Simulation summary

We ran r²SCAN on SnGe in P63mc, hexagonal and found that its volume is 28.7 Å³ per atom.

When In3Rh2(0001) in P-3m1, trigonal (5.5 Å film) is calculated with HSEsol (remark: doubtful: it includes the strain energy of another functional's geometry), the surface energy is 1.19 J/m².

We ran r²SCAN on RuLiO3(11-20) in R3c, rhombohedral (7.5 Å film) (remark: doubtful: it includes the strain energy of another functional's geometry) and found that its surface energy is 1.21 J/m².

We ran DFT-LDA on the neutral copper vacancy in CuCsS in Cmcm, orthorhombic (36-atom cell) and found that its calculated widest gap near the Fermi level is 1.788 eV and its calculated gap between filled and empty levels is 0.000 eV.

When the neutral silicon vacancy (site 2 of 5) in Sn2Si5C4Ge3 in P1, triclinic (28-atom cell, from the pure elements) is calculated with MS0 (remark: doubtful: it includes the strain energy of another functional's geometry), the defect formation energy is 0.40 eV.

We ran GGA-PBEsol on Pb2NaLiCl6 in R3, rhombohedral and found that its energy of formation is -1.45 eV per atom.

When MnAuCs2Br6(100) in I4/mmm, tetragonal (3.9 Å film) is calculated with HSE, the ionization potential is 6.70 eV.

When niobium incorporated on the magnesium sublattice in rock-salt MgO (3.7% Nb) is calculated with HSE, the calculated widest gap near the Fermi level is 4.191 eV, the calculated gap between filled and empty levels is 2.066 eV, the net spin moment of the cell is 3 μB and the largest spin moment on one atom is 1.682 μB. Measurements on undoped MgO (rock-salt, Fm-3m) find a band gap of 7.8 eV (approximate).

We ran r²SCAN on the (11-20) surface of HfZrBiSb in P-3m1 (10.3 Å film) and found that its calculated band gap is 0.00 eV.

We ran GGA-PBEsol on a (100)-oriented film of NiCoIr2 (about 7 Å thick, with Ru for the outermost Co) and found that its net moment is 0.19 μB per atom.

We ran SevenNet-l3i5 (machine-learned potential) on the neutral plutonium vacancy in Pu2O2S in P-3m1, trigonal (30-atom cell, from the pure elements) and found that its defect formation energy is 4.51 eV.

When spinel In2CdO4 is calculated with DD-RSH-CAM, the calculated widest gap near the Fermi level is 3.644 eV and the calculated gap between filled and empty levels is 3.644 eV.

When Sn substituting for V in TiVMo6 in P4/mmm (1 in 4) is calculated with HSE, the substitution energy is 1.46 eV.

We ran SevenNet-l3i5 (machine-learned potential) on the neutral selenium vacancy (site 1 of 4) in TaHf3Se8 in P-3m1, trigonal (36-atom cell, from the pure elements) (remark: doubtful: it includes the strain energy of another functional's geometry) and found that its defect formation energy is 2.78 eV.

When Nb5Se4 in I4/m, tetragonal is calculated with r²SCAN, the density of states within about 0.2 eV of the Fermi level is 0.513 states/eV per atom.

When the (001) surface of K2Pd3Te4 in Fmmm (6.7 Å film) is calculated with G0W0+BSE, the binding energy of the lowest direct exciton is 0.756 eV.